{"formula": "Ra2CdMoO6", "sg": "Fm-3m", "xc": "r2SCAN shifted to the HSE06 gap", "long-wavelength refractive index": 2.21, "clamped-ion dielectric permittivity ε(∞)": 4.86, "RI at 589 nm": 2.29, "V-number": 19, "absorption threshold for vertical transitions at α = 1 μm⁻¹ [eV]": 3.96, "computed excess of the optical onset over the energy gap [eV]": 0.27}
{"formula": "Tl3Bi2TiTe6", "sg": "C2/m", "xc": "r2SCAN+rVV10 shifted to the HSE06 gap", "long-wavelength refractive index": 3.98, "clamped-ion dielectric permittivity ε(∞)": 15.8, "RI at 589 nm": 4.79, "optical anisotropy Δn in the long-wavelength limit": 0.195, "double refraction for 589 nm light": 0.512, "absorption threshold for vertical transitions at α = 1 μm⁻¹ [eV]": 1.14}
{"formula": "Ag3MoCl7", "sg": "Cm", "xc": "r2SCAN+U+rVV10 shifted to the HSE06 gap", "long-wavelength refractive index": 2.32, "clamped-ion dielectric permittivity ε(∞)": 5.37, "RI at 589 nm": 1.55, "optical anisotropy Δn in the long-wavelength limit": 0.316, "double refraction for 589 nm light": 0.748, "absorption threshold for vertical transitions at α = 1 μm⁻¹ [eV]": 1.20}
{"formula": "LaTi11O20", "sg": "P-1", "xc": "r2SCAN+U shifted to the HSE06 gap", "long-wavelength refractive index": 2.67, "clamped-ion dielectric permittivity ε(∞)": 7.14, "RI at 589 nm": 2.15, "optical anisotropy Δn in the long-wavelength limit": 0.328, "double refraction for 589 nm light": 0.573, "absorption threshold for vertical transitions at α = 1 μm⁻¹ [eV]": 1.31}
{"formula": "K3Sr2BiO6", "sg": "C2/m", "xc": "r2SCAN shifted to the HSE06 gap", "long-wavelength refractive index": 1.85, "clamped-ion dielectric permittivity ε(∞)": 3.41, "RI at 589 nm": 1.91, "optical anisotropy Δn in the long-wavelength limit": 0.049, "double refraction for 589 nm light": 0.060, "V-number": 16}
{"formula": "α-caustic soda", "xc": "r2SCAN+rVV10 shifted to the HSE06 gap", "long-wavelength refractive index": 1.48, "clamped-ion dielectric permittivity ε(∞)": 2.19, "RI at 589 nm": 1.50, "optical anisotropy Δn in the long-wavelength limit": 0.058, "double refraction for 589 nm light": 0.054, "V-number": 43, "experiment": "refractive index 1.47 (orthorhombic, at 589 nm, middle principal value)"}
{"formula": "AgMn6(P3O10)(P2O7)2", "sg": "P21/m", "xc": "r2SCAN+U shifted to the HSE06 gap", "long-wavelength refractive index": 1.69, "clamped-ion dielectric permittivity ε(∞)": 2.85, "RI at 589 nm": 1.70, "optical anisotropy Δn in the long-wavelength limit": 0.016, "double refraction for 589 nm light": 0.017, "V-number": 64}
{"formula": "Rb2CuAs", "sg": "Cmcm", "xc": "r2SCAN+rVV10 shifted to the HSE06 gap", "long-wavelength refractive index": 2.46, "clamped-ion dielectric permittivity ε(∞)": 6.07, "RI at 589 nm": 2.93, "optical anisotropy Δn in the long-wavelength limit": 0.322, "double refraction for 589 nm light": 0.606, "absorption threshold for vertical transitions at α = 1 μm⁻¹ [eV]": 2.30}
{"formula": "SrCa2Te3", "sg": "P-3m1", "xc": "r2SCAN shifted to the HSE06 gap + SOC", "long-wavelength refractive index": 2.39, "clamped-ion dielectric permittivity ε(∞)": 5.70, "RI at 589 nm": 2.57, "optical anisotropy Δn in the long-wavelength limit": 0.002, "double refraction for 589 nm light": 0.003, "absorption threshold for vertical transitions at α = 1 μm⁻¹ [eV]": 3.14}
{"formula": "UHBrCl", "sg": "R3m", "xc": "r2SCAN+rVV10 shifted to the HSE06 gap", "long-wavelength refractive index": 2.13, "clamped-ion dielectric permittivity ε(∞)": 4.55, "RI at 589 nm": 2.31, "optical anisotropy Δn in the long-wavelength limit": 0.213, "double refraction for 589 nm light": 0.389, "absorption threshold for vertical transitions at α = 1 μm⁻¹ [eV]": 2.34}
{"formula": "NaPmIn2I6", "sg": "R3", "xc": "r2SCAN+rVV10 shifted to the HSE06 gap", "long-wavelength refractive index": 2.17, "clamped-ion dielectric permittivity ε(∞)": 4.71, "RI at 589 nm": 2.31, "optical anisotropy Δn in the long-wavelength limit": 0.059, "double refraction for 589 nm light": 0.084, "V-number": 10}
{"formula": "AgZnF3", "sg": "P4/mbm", "xc": "r2SCAN shifted to the HSE06 gap", "long-wavelength refractive index": 1.64, "clamped-ion dielectric permittivity ε(∞)": 2.70, "RI at 589 nm": 1.66, "optical anisotropy Δn in the long-wavelength limit": 0.001, "double refraction for 589 nm light": 0.001, "V-number": 51}
{"formula": "AgZnPdF6", "sg": "C2/c", "xc": "r2SCAN shifted to the HSE06 gap", "long-wavelength refractive index": 1.99, "clamped-ion dielectric permittivity ε(∞)": 3.97, "RI at 589 nm": 2.42, "optical anisotropy Δn in the long-wavelength limit": 0.199, "double refraction for 589 nm light": 0.509, "absorption threshold for vertical transitions at α = 1 μm⁻¹ [eV]": 1.83}
{"formula": "LiEr2(SO4)2F3", "sg": "Pbcn", "xc": "r2SCAN shifted to the HSE06 gap", "long-wavelength refractive index": 1.63, "clamped-ion dielectric permittivity ε(∞)": 2.66, "RI at 589 nm": 1.64, "optical anisotropy Δn in the long-wavelength limit": 0.010, "double refraction for 589 nm light": 0.010, "V-number": 84}
{"formula": "TbYNBr3", "sg": "C2/m", "xc": "r2SCAN+rVV10 shifted to the HSE06 gap", "long-wavelength refractive index": 2.08, "clamped-ion dielectric permittivity ε(∞)": 4.31, "RI at 589 nm": 2.14, "optical anisotropy Δn in the long-wavelength limit": 0.059, "double refraction for 589 nm light": 0.068, "V-number": 22}
{"formula": "MnV4S8", "sg": "C2/m", "xc": "r2SCAN shifted to the HSE06 gap", "long-wavelength refractive index": 3.83, "clamped-ion dielectric permittivity ε(∞)": 14.7, "RI at 589 nm": 3.58, "optical anisotropy Δn in the long-wavelength limit": 0.655, "double refraction for 589 nm light": 0.886, "absorption threshold for vertical transitions at α = 1 μm⁻¹ [eV]": 1.11}